When monoclinic (P21/c) Hf0.5Zr0.5O2 with La on 6.25% of the cation sites and compensating vacancies on 1.56% of the O sites (clamped to the polar phase's (001) plane at -2% biaxial strain, in its own lowest orientation, one quasi-random Hf15Zr15La2O63 cell) is calculated with LDA (remark: not checked against measurements), the mean static relative permittivity at constant strain is 18.3, the strain-clamped static relative permittivity normal to the film, longest cell axis out of plane and unique twofold axis in plane is 15.9, the average ion-clamped dielectric constant ε$_∞$ is 5.18, the ε$_{min}$^S (static, smallest principal value) is 15.7, the intermediate principal low-frequency dielectric constant at constant strain, ionic plus electronic is 19.1 and the largest principal static dielectric constant at fixed strain is 20.1.

When rock-salt MgO with 2 Be for Mg in 16 formula units (one quasi-random cell, (111) film clamped to the lattice of NbN, space group P1, pseudocubic axes a ≤ b ≤ c, single domain at 0 K and fixed strain) is calculated with LDA (remark: the same calculation in r2SCAN+rVV10 missed its lab check; r2SCAN+rVV10 misses the rise in permittivity seen in real (Be,Mg)O films), the average static dielectric constant is 12.2, the through-thickness static relative permittivity is 11.8, the static dielectric constant along a is 11.6, the zero-frequency dielectric constant for E ∥ b is 11.8 and the static dielectric constant along c is 13.1.

When Pb-doped tetragonal (P42/nmc) Hf$_{0.5}$Zr$_{0.5}$O$_2$ with Pb on 3.12% of cation sites and compensating vacancies on 1.56% of O sites (fully relaxed, single Zr$_{16}$Hf$_{15}$PbO$_{63}$ SQS) is calculated with r²SCAN (remark: the same calculation in r2SCAN+rVV10 missed its lab check; the tetragonal cell is distorted, and is tetragonal only on average; the cell is held, and may deform if free; linear only in small fields; functionals disagree widely), the mean static relative permittivity at constant strain is 38.7, the ε$_{min}$^S (static, smallest principal value) is 20.9, the intermediate principal low-frequency dielectric constant at constant strain, ionic plus electronic is 47.1 and the largest principal static dielectric constant at fixed strain is 48.0.

When a perovskite SrTiO$_3$/CaZrO$_3$ (111) superlattice (2 and 2 cation planes in turn, stress-free, space group R3, pseudocubic axes a ≤ b ≤ c, single domain at 0 K and fixed strain) is calculated with LDA (remark: the same calculation in r2SCAN+rVV10 missed its lab check; the cell is polar, so this may be a frozen ferroelectric's response; omits the quantum motion that keeps real SrTiO3 non-polar), the average static dielectric constant is 35.0, the out-of-plane ε$_s$ is 34.3, the static dielectric constant along a is 34.8, the zero-frequency dielectric constant for E ∥ b is 35.0 and the static dielectric constant along c is 35.1.

We ran PBEsol on monoclinic (P21/c) Hf0.5Zr0.5O2 with Ga on 18.8% of the cation sites and compensating vacancies on 4.69% of the O sites (stress-free, one quasi-random Hf13Zr13Ga6O61 cell) (remark: the cell is held, and may deform if free) and found that its mean static relative permittivity at constant strain is 18.5, its ε$_{min}$^S (static, smallest principal value) is 16.8, its intermediate principal low-frequency dielectric constant at constant strain, ionic plus electronic is 18.9 and its largest principal static dielectric constant at fixed strain is 19.8.

We ran HSE06 on In- and Ta-codoped o-ZrO$_2$ (Pca2₁), In at 12.5% and Ta at 12.5% of the cation sublattice (fully relaxed, single Zr$_{24}$In$_4$Ta$_4$O$_{64}$ SQS) and found that its mean static relative permittivity at constant strain is 25.6, its ε$_{11}$^S (static, a = long axis) is 21.0, its static relative permittivity ε$_r$ along the b axis at constant strain is 28.1 and its low-frequency dielectric constant along [001], the polar axis, at constant strain is 27.6.

We ran r²SCAN+rVV10 on monoclinic (P21/c) Hf0.5Zr0.5O2 with uncompensated vacancies on 6.25% of the O sites (stress-free, one quasi-random Hf16Zr16O60 cell) (remark: not checked against measurements) and found that its mean static relative permittivity at constant strain is 19.4, its average ion-clamped dielectric constant ε$_∞$ is 5.77, its ε$_{min}$^S (static, smallest principal value) is 16.3, its intermediate principal low-frequency dielectric constant at constant strain, ionic plus electronic is 19.8 and its largest principal static dielectric constant at fixed strain is 22.2.

We ran HSE06 on monoclinic (P21/c) ZrO2 with Cr on 12.5% of the cation sites and compensating vacancies on 3.12% of the O sites (stress-free, one quasi-random Zr28Cr4O62 cell) and found that its mean static relative permittivity at constant strain is 18.6, its ε$_{min}$^S (static, smallest principal value) is 15.8, its intermediate principal low-frequency dielectric constant at constant strain, ionic plus electronic is 19.3 and its largest principal static dielectric constant at fixed strain is 20.7.

We ran PBEsol on Pca2₁ ZrO$_2$ with 18.8% Ce on the cation sites (fully relaxed, single Zr$_{26}$Ce$_6$O$_{64}$ SQS) and found that its mean static relative permittivity at constant strain is 32.5, its ε$_{11}$^S (static, a = long axis) is 25.6, its static relative permittivity ε$_r$ along the b axis at constant strain is 32.3 and its low-frequency dielectric constant along [001], the polar axis, at constant strain is 39.6.

We ran LDA on perovskite-phase CaTiO$_3$ with 2 tantalum substituted for titanium and 1 calcium vacancy for every 8 formula units (most favorable arrangement found, cell and ions relaxed, space group P1, pseudo-cubic axes with a ≤ b ≤ c, monodomain fixed-strain response at 0 K) (remark: the same calculation in r2SCAN+rVV10 missed its lab check; the cell is polar, so this may be a frozen ferroelectric's response; r2SCAN+rVV10 overestimates undoped CaTiO3's permittivity) and found that its average static dielectric constant is 81.2, its static dielectric constant along a is 96.8, its zero-frequency dielectric constant for E ∥ b is 93.6 and its static dielectric constant along c is 53.2.

We ran LDA on ZrO$_2$:Si in the polar orthorhombic phase at 6.25% cation substitution, the dopants filling adjacent (010) cation planes in turn (supercell of Zr$_{30}$Si$_2$O$_{64}$, σ$_{ij}$ = 0 for all components) and found that its mean static relative permittivity at constant strain is 27.7, its ε$_{11}$^S (static, a = long axis) is 20.9, its static relative permittivity ε$_r$ along the b axis at constant strain is 27.8 and its low-frequency dielectric constant along [001], the polar axis, at constant strain is 34.3.

We ran LDA on Hf$_{0.5}$Zr$_{0.5}$O$_2$, tetragonal, S.G. P42/nmc, cation sites 6.25% Y and 6.25% Ta (in-plane cell vectors of the polar phase's (001) plane scaled by -2% biaxial strain, own orientation of lowest energy, one special quasi-random Hf$_{14}$Zr$_{14}$Y$_2$Ta$_2$O$_{64}$ cell) (remark: the same calculation in r2SCAN+rVV10 missed its lab check; functionals disagree widely) and found that its mean static relative permittivity at constant strain is 39.2, its static dielectric constant ε$_{33}$ along the film normal (fixed strain, 4-fold axis along the normal) is 24.5, its ε$_{min}$^S (static, smallest principal value) is 24.3, its intermediate principal low-frequency dielectric constant at constant strain, ionic plus electronic is 42.2 and its largest principal static dielectric constant at fixed strain is 51.1.

We ran LDA on Al/Ta co-substituted rutile TiO$_2$ (1 Al and 1 Ta per 8 f.u., each replacing one Ti) (lowest-energy configuration found, (101) film epitaxially strained to MoO$_2$, space group P1, ideal rutile axes, single domain at 0 K and constant strain) (remark: the same calculation in r2SCAN+rVV10 missed its lab check; for one orientation of the dopants; undoped rutile TiO2 comes out much too soft) and found that its average static dielectric constant is 119, its through-thickness static relative permittivity is 95.9, its static dielectric constant along a is 107, its zero-frequency dielectric constant for E ∥ b is 149 and its static dielectric constant along c is 102.

When monoclinic (P21/c) Hf0.5Zr0.5O2 with Y on 3.12% of the cation sites, Gd on 3.12% of the cation sites and compensating vacancies on 1.56% of the O sites (stress-free, one quasi-random Hf15Zr15YGdO63 cell) is calculated with r²SCAN, the mean static relative permittivity at constant strain is 18.6, the ε$_{min}$^S (static, smallest principal value) is 15.8, the intermediate principal low-frequency dielectric constant at constant strain, ionic plus electronic is 19.2 and the largest principal static dielectric constant at fixed strain is 20.8.

When monoclinic (P21/c) ZrO2 with Y on 12.5% of the cation sites and compensating vacancies on 3.12% of the O sites, with the dopants filling adjacent cation planes in turn, normal to the polar phase's b axis (stress-free, Zr28Y4O62 cell) is calculated with r²SCAN+rVV10, the mean static relative permittivity at constant strain is 19.3, the average ion-clamped dielectric constant ε$_∞$ is 4.72, the ε$_{min}$^S (static, smallest principal value) is 16.6, the intermediate principal low-frequency dielectric constant at constant strain, ionic plus electronic is 20.4 and the largest principal static dielectric constant at fixed strain is 21.0.

We ran PBEsol on Pca2₁ Hf$_{0.5}$Zr$_{0.5}$O$_2$ with 6.25% Ce on the cation sites ((111) film, in-plane biaxial strain +3%, a single quasi-random Hf$_{15}$Zr$_{15}$Ce$_2$O$_{64}$ configuration) (remark: not checked against measurements) and found that its mean static relative permittivity at constant strain is 31.3, its ε$_{zz}$^S (static, z along the film normal) is 29.6, its average ion-clamped dielectric constant ε$_∞$ is 5.47, its ε$_{11}$^S (static, a = long axis) is 24.2, its static relative permittivity ε$_r$ along the b axis at constant strain is 34.1 and its low-frequency dielectric constant along [001], the polar axis, at constant strain is 35.8.

We ran HSE06 on HfO$_2$, tetragonal, S.G. P42/nmc, cation sites 3.12% Sc and 3.12% Nb (fully relaxed, single Hf$_{30}$ScNbO$_{64}$ SQS) (remark: the same calculation in r2SCAN+rVV10 missed its lab check; the tetragonal cell is distorted, and is tetragonal only on average; functionals disagree widely) and found that its mean static relative permittivity at constant strain is 28.2, its ε$_{min}$^S (static, smallest principal value) is 17.3, its intermediate principal low-frequency dielectric constant at constant strain, ionic plus electronic is 24.1 and its largest principal static dielectric constant at fixed strain is 43.1.

When ZrO$_2$, tetragonal, S.G. P42/nmc, cation sites 3.12% Sr and 6.25% Ta (fully relaxed, single Zr$_{29}$Ta$_2$SrO$_{64}$ SQS) is calculated with HSE06 (remark: the same calculation in r2SCAN+rVV10 missed its lab check; the tetragonal cell is distorted, and is tetragonal only on average), the mean static relative permittivity at constant strain is 41.6, the ε$_{min}$^S (static, smallest principal value) is 20.5, the intermediate principal low-frequency dielectric constant at constant strain, ionic plus electronic is 50.2 and the largest principal static dielectric constant at fixed strain is 54.1.

We ran r²SCAN on polar orthorhombic (Pca21) Hf0.5Zr0.5O2 with Gd on 6.25% of the cation sites and compensating vacancies on 1.56% of the O sites ((001) film at +1% biaxial strain, one quasi-random Hf15Zr15Gd2O63 cell) (remark: not checked against measurements) and found that its mean static relative permittivity at constant strain is 25.0, its ε$_{zz}$^S (static, z along the film normal) is 26.6, its average ion-clamped dielectric constant ε$_∞$ is 4.80, its ε$_{11}$^S (static, a = long axis) is 21.2, its static relative permittivity ε$_r$ along the b axis at constant strain is 27.2 and its low-frequency dielectric constant along [001], the polar axis, at constant strain is 26.6.

We ran LDA on polar orthorhombic (Pca21) ZrO2 ((011) film at 0% biaxial strain) (remark: not checked against measurements) and found that its mean static relative permittivity at constant strain is 24.5, its ε$_{zz}$^S (static, z along the film normal) is 26.2, its average ion-clamped dielectric constant ε$_∞$ is 5.50, its ε$_{11}$^S (static, a = long axis) is 21.3, its static relative permittivity ε$_r$ along the b axis at constant strain is 26.8 and its low-frequency dielectric constant along [001], the polar axis, at constant strain is 25.5.

When Co-doped tetragonal (P42/nmc) Hf$_{0.5}$Zr$_{0.5}$O$_2$ with Co on 6.25% of cation sites and compensating vacancies on 3.12% of O sites (fully relaxed, single Hf$_{15}$Zr$_{15}$Co$_2$O$_{62}$ SQS) is calculated with LDA (remark: the same calculation in r2SCAN+rVV10 missed its lab check; the gap is narrow, which makes responses unsure), the mean static relative permittivity at constant strain is 36.9, the ε$_{min}$^S (static, smallest principal value) is 21.7, the intermediate principal low-frequency dielectric constant at constant strain, ionic plus electronic is 39.2 and the largest principal static dielectric constant at fixed strain is 49.6.

When HfO$_2$:Sr (3.12 cat%) in the monoclinic P21/c phase with compensating V_O on 1.56% of sites (in-plane cell vectors of the polar phase's (001) plane scaled by -2% biaxial strain, own orientation of lowest energy, one special quasi-random Hf$_{31}$SrO$_{63}$ cell) is calculated with PBEsol (remark: not checked against measurements), the mean static relative permittivity at constant strain is 17.5, the strain-clamped static relative permittivity normal to the film, longest cell axis out of plane and unique twofold axis in plane is 15.2, the average ion-clamped dielectric constant ε$_∞$ is 4.94, the ε$_{min}$^S (static, smallest principal value) is 14.8, the intermediate principal low-frequency dielectric constant at constant strain, ionic plus electronic is 18.5 and the largest principal static dielectric constant at fixed strain is 19.3.

When Ga-Nb co-doped m-ZrO$_2$ (P21/c), 3.12 cat% Ga and 3.12 cat% Nb (fully relaxed, single Zr$_{30}$GaNbO$_{64}$ SQS) is calculated with r²SCAN+rVV10, the mean static relative permittivity at constant strain is 20.3, the ε$_{min}$^S (static, smallest principal value) is 16.5, the intermediate principal low-frequency dielectric constant at constant strain, ionic plus electronic is 21.3 and the largest principal static dielectric constant at fixed strain is 23.0.

When t-ZrO$_2$ (space group P42/nmc) with 12.5% Nb on the cation sublattice and 3.12% compensating cation vacancies per cation site (fully relaxed, single Zr$_{27}$Nb$_4$O$_{64}$ SQS) is calculated with HSE06 (remark: the same calculation in r2SCAN+rVV10 missed its lab check; the tetragonal cell is distorted, and is tetragonal only on average), the mean static relative permittivity at constant strain is 41.9, the ε$_{min}$^S (static, smallest principal value) is 21.0, the intermediate principal low-frequency dielectric constant at constant strain, ionic plus electronic is 50.3 and the largest principal static dielectric constant at fixed strain is 54.6.

When polar orthorhombic (Pca21) ZrO2 with La on 6.25% of the cation sites and compensating vacancies on 1.56% of the O sites ((001) film at -1% biaxial strain, one quasi-random Zr30La2O63 cell) is calculated with r²SCAN+rVV10 (remark: not checked against measurements), the mean static relative permittivity at constant strain is 25.4, the ε$_{zz}$^S (static, z along the film normal) is 28.9, the average ion-clamped dielectric constant ε$_∞$ is 5.02, the ε$_{11}$^S (static, a = long axis) is 21.6, the static relative permittivity ε$_r$ along the b axis at constant strain is 25.8 and the low-frequency dielectric constant along [001], the polar axis, at constant strain is 28.9.

When ZrO$_2$:Sc (6.25 cat%) in the monoclinic P21/c phase with compensating V_O on 1.56% of sites (in-plane cell vectors of the polar phase's (001) plane scaled by +2% biaxial strain, own orientation of lowest energy, one special quasi-random Zr$_{30}$Sc$_2$O$_{63}$ cell) is calculated with LDA (remark: not checked against measurements), the mean static relative permittivity at constant strain is 18.9, the static relative permittivity perpendicular to the film, strain fixed, long and twofold axes in-plane is 21.2, the average ion-clamped dielectric constant ε$_∞$ is 5.22, the ε$_{min}$^S (static, smallest principal value) is 16.3, the intermediate principal low-frequency dielectric constant at constant strain, ionic plus electronic is 19.3 and the largest principal static dielectric constant at fixed strain is 21.2.

We ran r²SCAN on monoclinic (P21/c) HfO2 with Be on 3.12% of the cation sites and compensating vacancies on 1.56% of the O sites (clamped to the polar phase's (111) plane at +2% biaxial strain, in its own lowest orientation, one quasi-random Hf31BeO63 cell) (remark: not checked against measurements) and found that its mean static relative permittivity at constant strain is 18.8, its out-of-plane static permittivity at fixed strain, long axis about 55° and twofold axis about 55° from the film normal, with the normal inside the obtuse monoclinic angle is 19.0, its average ion-clamped dielectric constant ε$_∞$ is 4.61, its ε$_{min}$^S (static, smallest principal value) is 16.7, its intermediate principal low-frequency dielectric constant at constant strain, ionic plus electronic is 19.3 and its largest principal static dielectric constant at fixed strain is 20.5.

When Hf$_{0.5}$Zr$_{0.5}$O$_2$:In (18.8 cat%) in the monoclinic P21/c phase with compensating V_O on 4.69% of sites (fully relaxed, single Hf$_{13}$Zr$_{13}$In$_6$O$_{61}$ SQS) is calculated with HSE06, the mean static relative permittivity at constant strain is 16.9, the ε$_{min}$^S (static, smallest principal value) is 14.6, the intermediate principal low-frequency dielectric constant at constant strain, ionic plus electronic is 17.5 and the largest principal static dielectric constant at fixed strain is 18.5.

When perovskite CaTiO3 with 4 La for Ca and 4 Ga for Ti in 8 formula units (one quasi-random cell, stress-free, space group P1, pseudocubic axes a ≤ b ≤ c, single domain at 0 K and fixed strain) is calculated with r²SCAN+rVV10 with PBEsol's Born charges and ε∞ (remark: this method missed its lab check; the perovskite cell's tilts and polarity may come from its cation order; the cell is polar, so this may be a frozen ferroelectric's response; r2SCAN+rVV10 overestimates undoped CaTiO3's permittivity), the average static dielectric constant is 64.2, the static dielectric constant along a is 65.8, the zero-frequency dielectric constant for E ∥ b is 85.5 and the static dielectric constant along c is 41.4.

We ran LDA on (Al, Li) co-doped anatase TiO$_2$ (2 Al_Ti + 2 Li_i in 8 f.u.) (lowest-energy config. found, stress = 0, SG P$\bar{4}$m2, ideal anatase axes, a ≤ b, single domain, const. strain, T = 0 K) (remark: the same calculation in r2SCAN+rVV10 missed its lab check) and found that its average static dielectric constant is 50.4, its static dielectric constant along a is 63.5, its zero-frequency dielectric constant for E ∥ b is 63.5 and its static dielectric constant along c is 24.0.

When Ga-doped tetragonal (P42/nmc) ZrO$_2$ with Ga on 6.25% of cation sites and compensating vacancies on 1.56% of O sites (in-plane cell vectors of the polar phase's (001) plane scaled by 0% biaxial strain, own orientation of lowest energy, one special quasi-random Zr$_{30}$Ga$_2$O$_{63}$ cell) is calculated with PBEsol (remark: the same calculation in r2SCAN+rVV10 missed its lab check), the mean static relative permittivity at constant strain is 46.5, the out-of-plane static permittivity at fixed strain, fourfold axis in plane is 60.2, the ε$_{min}$^S (static, smallest principal value) is 19.9, the intermediate principal low-frequency dielectric constant at constant strain, ionic plus electronic is 58.6 and the largest principal static dielectric constant at fixed strain is 61.2.

When Si:ZrO$_2$, tetragonal P42/nmc, 3.12% cation-site substitution with 1.56% O-site vacancies that are not charge-compensated (fully relaxed, single Zr$_{31}$SiO$_{63}$ SQS) is calculated with PBEsol (remark: the same calculation in r2SCAN+rVV10 missed its lab check), the mean static relative permittivity at constant strain is 42.5, the ε$_{min}$^S (static, smallest principal value) is 22.3, the intermediate principal low-frequency dielectric constant at constant strain, ionic plus electronic is 50.9 and the largest principal static dielectric constant at fixed strain is 54.2.